Task: estimate the r2SCAN+rVV10 result for ZnEt2 adsorbed on chlorinated monoclinic HfO2(-111), with 2.3 terminal Cl and 6.9 bridging Cl per nm² (molecularly adsorbed at 0.76 per nm²).
Answer: shortest nonbonded distance from adsorbate Zn to surface Cl 3.17 Å

Task: estimate the LAK on r2SCAN geometries result for a Ga atom (neighbours O at 1.87, 1.87 and 1.90 Å; H at 1.77 Å; nearest metal Zn at 2.90 Å; 1.74 Å from the defect) at an O vacancy holding one H (charge 0; as H on metal; the missing O was bonded to 3 In and 1 Ga; nearest metals Ga at 1.7 Å, In at 2.0 Å, In at 2.3 Å, In at 2.5 Å and Ga at 3.4 Å) in InGaZnO4 (amorphous) (remark: not checked against measurements; a learned potential made the glass; the isotropic part lacks core polarization; this form is never the stable one in HSE06).
Answer: isotropic ⁶⁹Ga hyperfine coupling 608 MHz, principal ⁶⁹Ga hyperfine value (smallest in size) 562 MHz, principal ⁶⁹Ga hyperfine value (middle in size) 566 MHz and principal ⁶⁹Ga hyperfine value (largest in size) 696 MHz

Task: estimate the r2SCAN + transition-state theory with r2SCAN vibrations result for Al2Ti in Cmmm (stoichiometric crystal, with the a axis shorter than b) (remark: this method missed its lab check on diffusion in compounds; a lower path may exist).
Answer: Arrhenius activation energy at 300 °C of the net-transport (not tracer) diffusivity of Al (along b) 3.52 eV, log10 of the net-transport (not tracer) diffusivity of Al in cm²/s at 100 °C (along b) -48.0, log10 of the net-transport (not tracer) diffusivity of Al in cm²/s at 300 °C (along b) -31.4, log10 of the net-transport (not tracer) diffusivity of Al in cm²/s at 400 °C (along b) -26.8, prefactor of the net-transport (not tracer) diffusivity of Al (along b) 0.3 cm²/s and activation volume of the net-transport (not tracer) diffusivity of Al (along b) 0.94 atomic volumes

Q: What does DD-PBE0 give for the N_O defect in a-In-Ga-O (In/Ga = 1/1) (O site originally coordinated by two Ga at 1.82 and 2.01 Å and two In at 2.16 and 2.20 Å) (remark: a learned potential made the glass; not checked against measurements, and a related check on crystals missed; one site in one model; includes a lasting rearrangement of the glass)?
A: The transition level below conduction band (+1/-1) is 0.53 eV and the transition level above valence band (+1/-1) is 2.97 eV.

Task: estimate the r2SCAN+rVV10 result for the reaction Si-C + HBr → Si-Br + H-C of one molecule with one Si-C bond in amorphous Si28B24N54C8H10 cell representing SiBCN with 8 at.% H (product state for one representative 1.96 Å Si–C bond, attacked Si initially coordinated by 3 N and 1 C, leaving C by 1 B and 3 Si at 80°, 108° and 134° to that bond) (remark: the glass is a bond-switching model; other bonds change too; the molecule splits at another bond first).
Answer: Bader charge of the attacked Si 2.98 e, Bader charge of the leaving C -2.04 e, Bader charge of the molecule's Br -0.68 e and Bader charge of the transferred H -0.01 e

Q: What does optB88-vdW//rev-vdW-DF2 give for the cyclic surface species cyclo[C(CH2CH3)CH2CH2CH2CH] on the mixed nickel/silicon-terminated NiSi(111) face (remark: the same calculation in rev-vdW-DF2 missed its lab check on binding energies)?
A: The harmonic free energy of adsorption at 10 Pa (200 °C) is -0.24 eV, the harmonic free energy of adsorption at 10 Pa (300 °C) is 0.06 eV and the harmonic free energy of adsorption at 10 Pa (400 °C) is 0.35 eV.

Q: What does rev-vdW-DF2//r2SCAN+rVV10 give for the reaction SiMe3(NMe2) → SiMe3* + NMe2* (dissociative adsorption) on bare wurtzite ZnO(10-10) (1.34 nm² cell) (remark: r2SCAN+rVV10 missed its lab check on barriers; a structure isn't fully relaxed; charge probably enters the slab's conduction band, so it's sensitive to the k-mesh and method)?
A: The reverse barrier is 0.49 eV.

Q: What does r2SCAN give for the Σ43 (335)[1-10] symmetric tilt grain boundary in bcc W (remark: not checked against measurements)?
A: The work of separation is 5.56 J/m².

Q: What does r2SCAN-D4//ωB97X-D3(BJ) give for the gas-phase dissociative ionization e⁻ + Zr(MeCp)Me(OMe) → ZrMe(OMe)⁺ + MeCp + 2 e⁻ (remark: not checked against measurements)?
A: The thermochemical threshold energy at 0 K is 10.24 eV.

Q: What does r2SCAN+rVV10 give for a Ru atom (bonded to H and 10 C) of intact adsorbed RuCp2 on Ir(111), with a quarter layer of O in fcc hollows (2×2) (coverage 0.98 per nm²) (remark: partly dissociated, with a bond stretched by over 18%)?
A: The bond length Ru-H is 1.80 Å, the shortest bond length Ru-C is 2.17 Å, the longest bond length Ru-C is 2.21 Å and the height above the adsorbate-free surface's top heavy atom is 2.7 Å.

Task: estimate the optB88-vdW//rev-vdW-DF2 result for SiBr2Cl2(a) → SiBrCl2(a) + Br(a) on the Si-terminated (110) face of Mo5Si3 (remark: not checked against measurements).
Answer: reaction energy (each species adsorbed separately) -1.75 eV

Q: What does ωB97M-V//ωB97X-D3(BJ) give for the gas-phase dissociation SrMe2⁺ → SrMe⁺ + CH3 (remark: not checked against measurements)?
A: The dissociation energy at 0 K is 0.48 eV.

Task: estimate the B3LYP-D4/C-PCM result for Si–O scission in Si(OH)F2-OH(aq) by HF + H3O⁺ (3 extra explicit H2O, [preassociated etchant] = 1 M, associative mechanism) (remark: this method missed its lab check).
Answer: Gibbs energy rise at 25 °C (between the two points that set ωB97M-V's barrier) 43.8 kJ/mol

Q: What does r2SCAN give for H_i defect in amorphous In-Sn-Zn oxide, cation ratio In:Sn:Zn = 3:1:2 (defect charge 0, H bridging Zn and Sn at 1.64 and 1.85 Å respectively, H to nearest O 2.17 Å) (remark: a learned potential made the glass)?
A: The Bader charge of H is -0.27 e.

Task: estimate the HSE06 ΔSCF on r2SCAN+rVV10 geometries result for an O atom (in Cl2HHfO; bonded to H and Hf; accepting an H bond from O) of the adsorbed product of the step O-HfCl3* + H2O → O-HfCl2(OH)* + HCl (earlier: HfCl4 binds at O-H and loses Cl as HCl) on amorphous Ta2O5 surface at a coverage of 4.7 OH per nm² (areal coverage of 0.79 per square nanometer) (remark: its lab check passed, but had no case like this; one small patch, and a learned potential made the glass; the surface is metastable, as it has a lower form; the product may have lower forms).
Answer: core-level O 1s binding energy (from the vacuum level of the adsorbate-free surface, calibrated to one measured line) 536.15 eV and core-level O 1s binding-energy shift (relative to the substrate's own line) 0.83 eV

Task: estimate the B2GP-PLYP-D3(BJ)//ωB97X-D3(BJ) result for the electron-induced breakup of a free As(SiH3) molecule into atomic arsenic, the SiH3⁺ cation and 2 outgoing electrons (remark: not checked against measurements).
Answer: thermochemical threshold energy at 0 K 10.42 eV

Q: What does BEEF-vdW on rev-vdW-DF2 geometries give for an ordered monolayer of the phosphonic acid C7H9O3P (R-PO(OH)2 → RPO3H* + H*, R = benzyl, H* on a surface anion) on unmodified Cu2O (111) surface (remark: this kind of calculation missed its lab check; a non-stoichiometric surface may be more stable; at one density or more, not every molecule is bonded to the surface; at one density or more, protons moved, so the layer isn't quite the equation's product; at one density or more, includes a rearrangement of the surface)?
A: The packing density with the lowest energy per molecule (out of 3.23 and 4.84) is 3.23 molecules/nm².

Task: estimate the ωB97M-V//r2SCAN+rVV10 result for the reaction Al(CH3)3(g) → Al(CH3)2* + CH3* (dissociative adsorption; Al(CH3)2 goes to the Ga rest atom and CH3 to the Ga adatom) at an adatom and the nearest rest atom (bare Ga and bare Ga) on 2×2 Ga adatom structure of clean GaN(0001) (lateral cell area of 1.05 nm²) (remark: not checked against measurements).
Answer: reaction energy (from the separated reactants to the product) -2.07 eV

Task: estimate the r2SCAN+rVV10 result for zinc- and hafnium-codoped wurtzite AlN, with 8.33% and 8.33% of cation sites occupied, respectively (fully relaxed, single Al40Zn4Hf4N48 SQS).
Answer: longitudinal sound speed along c at open circuit 9.02 km/s

Task: estimate the r2SCAN+rVV10 with HSE06 band edges result for Ba substituting for W (Ba(W)) in 2H-tungsten diselenide (optimal growth conditions for doping, Ba at -4.64 eV and W at -1.56 eV on a chemical-potential scale where the pure elements are 0) (remark: not converged with the cell's size; not checked against measurements).
Answer: formation energy with Fermi level at valence band top (charge 0) 7.82 eV

Q: What does r2SCAN+rVV10 give for Al0.67Sc0.33N (wurtzite), Ga content 16.7% of cation sites ((0001) film, ε_xx = ε_yy = +2%, single SQS cell (Al24Sc16Ga8N48))?
A: The effective coordination number of Al is 4.0, the mean bond length of Al is 1.918 Å, the effective coordination number of Sc is 4.0, the mean bond length of Sc is 2.096 Å, the effective coordination number of Ga is 4.0 and the mean bond length of Ga is 1.978 Å.

Q: What does r2SCAN on HSE06 geometries give for a complex of the F interstitial and Al substituting for Si (F(i)–Al(Si)) in α-quartz silica (charge +1, spin 1/2, about C1 symmetry, nucleus: O with 1 Si at 1.62 Å and 1 Al at 1.69 Å, 2.63 Å from the atom with the most spin) (remark: a lower, rearranged state exists; HSE06, which gave the structure, may spread the hole too far; in a test radical the isotropic part was over 25% off the all-electron value)?
A: The isotropic ¹⁷O hyperfine coupling a is -26.9 MHz and the axial ¹⁷O hyperfine coupling b (A∥ = a + 2b) is -40.1 MHz.

Q: What does r2SCAN give for calcium- and zirconium-codoped wurtzite AlN, with 16.7% and 16.7% of cation sites occupied, respectively ((0001) film, ε_xx = ε_yy = -2%, single SQS cell (Al32Ca8Zr8N48)) (remark: not checked against measurements)?
A: The static permittivity perpendicular to c (at fixed strain) is 10.16 and the static permittivity along c (at fixed strain) is 12.49.

Q: What does r2SCAN give for O_i defect in amorphous In-Ga-Zn oxide, cation ratio In:Ga:Zn = 4:1:1 (at a site where it rests at charge 0 as a peroxide ion, with O bonded to Zn at 2.08 Å, In at 2.16 Å, and O bonded to In at 2.18 Å, In at 2.31 Å, Zn at 2.36 Å) (remark: a learned potential made the glass; not checked against measurements, and a related check on crystals missed; one site in one model)?
A: The transition level above valence band (0/-2) is 0.77 eV.